Calculated properties

- K5CuSb2 (space group R-3m): HISS computed band gap 1.77 eV
- Cd4AlZn7S12 (space group Cm, no. 8), closely spaced impurity pair: DFT-HSE06 (remark: doubtful: it includes the strain energy of another functional's geometry) pairwise interaction energy ΔE_int (positive = repulsive) 0.344 eV